First-principles data

(101) surface of α-cristobalite SiO2 with 4.9 Q³ silanols/nm², band of the O-H stretch of OH bonded to Hf (the 2nd highest in wavenumber of 3 such; one mode per cell) at the reacting site before the step Hf-O-H* + Zr(NMe2)4 → Hf-O-Zr(NMe2)3* + HNMe2 (earlier: HfCl4 binds at O-H and loses Cl as HCl, then H2O replaces the grafted group's Cl with OH, releasing HCl (three times)), supercell cross-section 1.6 nm² / DFT (PBEsol) (remark: such values missed their lab check in r2SCAN+rVV10) / harmonic wavenumber 3752 cm-1
the reaction NiCp(NO)* → Ni(NO)* + (Cp)* on Al/Ni-terminated NiAl(110) precovered with 3.0 (Cp) per nm², 1.64 nm² cell / optB88-vdW//rev-vdW-DF2 (remark: the same calculation in rev-vdW-DF2 missed its lab check on clean surfaces' barriers; a lower path may have been missed; only an estimate, as no saddle converged) / activation barrier from the adsorbed reactant 2.17 eV / energy of the transition state relative to the gas-phase reactant 0.24 eV
α-AlF3(01-12) at its fivefold-coordinated site, ligand transfer F* + TiCl4 → Cl* + TiFCl3, which hands Cl to a top Al atom (originally bonded to 5 F; already with 1 Cl in place of as many F), 1.92 nm^2 surface supercell / ωB97M-V//r²SCAN+rVV10 (remark: not checked against measurements) / adsorption energy before reaction (negative if bound) -1.59 eV
gaseous PtF4I2 / ωB97M-V//ωB97X-D3(BJ) / ground-state spin multiplicity 3
(111) face of TiN with a full O adlayer, one-third H-capped, occupying the positions of the missing next N layer, N atom (in C12H35HfN4; bonded to 2 C and Hf) of reacted Hf(NEtMe)4 (turned into C12H35HfN4 (with H3 from the slab, on O)), coverage 0.62 × 10¹⁴ cm⁻² / r²SCAN ΔSCF on r²SCAN+rVV10 geometries (remark: its lab check passed, but had no case like this; an idealized termination; other products may be lower) / initial-state part of the N 1s shift (relative to the substrate's own line) 0.70 eV
amorphous In-Ga-Zn-O (In:Ga:Zn = 1:4:1), Zn atom (bonded to 4 O; 3.89 Å from the defect) at an O vacancy with one H 3.1 Å away (charge -1; as H on metal; the missing O was bonded to 3 Ga; the metals nearest to the vacant site are Ga at 1.6 Å, Ga at 2.3 Å, Ga at 2.6 Å, Ga at 3.0 Å and Zn at 3.2 Å) / HSE06 on r²SCAN geometries (remark: such values missed their lab check; a learned potential made the glass; it may ionize in a larger cell; metals trap two of the electrons, and in HSE06 such forms are almost never as stable as charge +1; includes a lasting rearrangement of the glass) / quadrupole coupling C_Q of ⁶⁷Zn 23.6 MHz
theta-Al2O3 in C2/m, N on O's site next to interstitial H, charge -1, spin 1/2, on the O site with 3 Al at a mean 1.83 Å, about Cs symmetry, nucleus: O with 3 Al at 1.78 Å, 2.93 Å from the atom with the most spin / HSE06 hybrid DFT (remark: this charge is never the stable one) / isotropic ¹⁷O hyperfine coupling a -125 MHz / axial ¹⁷O hyperfine coupling b (A∥ = a + 2b) -8.98 MHz / quadrupole coupling eQVzz/h of ¹⁷O 2.94 MHz / field-gradient asymmetry η 0.33 / net spin on the atom (in its Voronoi cell) 0.070 electrons / net s spin on the atom (in its PAW sphere) 0.013 electrons
GaAl3P4 in P-43m, interstitial Li, an ordered alloy, in the growth that favours it most, with chemical potentials relative to the elements of -0.9 eV for Li / r²SCAN with HSE06 band edges + a hydrogenic model with r²SCAN's band mass (remark: a lower state may be missing; not checked against measurements) / formation energy with Fermi level at valence band top (charge 0) 1.37 eV